| Formula | Case | Functional | Energy relative to the unstrained cell [meV/atom] | Uniaxial stress, positive in tension [GPa] |
|---|---|---|---|---|
| cadmium telluride | +1.6% uniaxial strain along [001] | MACE-MPA-0 (machine-learned potential) | 0.565 | 0.321 |